Simulation summary

Cr2 Fe6 Mo1 Si3 (Immm) by PBEsol -> ΔHf -0.30 eV per atom
Nb2 Ta2 Zr1 (C2/m) by HSE06 -> ΔHf 0.08 eV per atom
Al5 As2 Sb3 (Cm) by LDA -> orientationally averaged effective hole mass (harmonic average) 0.211 m_e
As2 Au2 Ca1 Sr1 (Imm2) by SevenNet-l3i5 (machine-learned potential) -> Hill shear modulus 19.73 GPa, E_VRH 52.69 GPa, maximum phonon frequency at Γ (simulation cell) 188.4 1/cm, Hill-averaged Poisson ratio 0.336, longitudinal wave velocity of the polycrystalline aggregate 3.233 km s⁻¹, speed of sound (shear waves, polycrystal) 1.608 km s⁻¹
Ti4 W5 (P-3m1) by EAM (force field) -> cell volume per atom 16.6 Å3/atom
Ga1 P1 S2 Se1 Te1 (P1) by SCAN (remark: doubtful: it includes the strain energy of another functional's geometry) -> ΔHf -0.33 eV per atom
C4 Hf1 Nb1 Ta2 (P2/m) by r2SCAN -> cell volume per atom 11.4 Å3/atom
P2 Sc1 Ti2 Zr1 (I4mm) by MACE-MPA-0 (machine-learned potential) -> Hill shear modulus 79.70 GPa, E_VRH 201.3 GPa, elastic modulus C11 203.1 GPa, elastic modulus C12 115.3 GPa, elastic modulus C13 91.43 GPa, elastic modulus C33 277.0 GPa
Be1 Mg2 Se1 Te3 Zn1 (Amm2) by LDA -> theoretical energy band gap 1.12 eV
Ca1 Se2 (C2/c) by r2SCAN -> cell volume per atom 25.9 Å3/atom
In3 Ti5 (Cmmm) by rSCAN -> near-Fermi-level density of states (DOS, window half-width ≈ 0.2 eV) 1.103 states/eV per atom
Hg3NBr3 (Pm) by PET-OMat-S (machine-learned potential) -> ΔHf -0.08 eV per atom